| compound | space group | method | remark | energy of mixing from Ba3SiO5 and Ba3SiS5 in the P-43m structure [meV/atom] |
|---|---|---|---|---|
| Ba3SiS3O2 | Cmm2 | PBEsol | doubtful: the cell and its end members may not have kept one structure | -18.50 |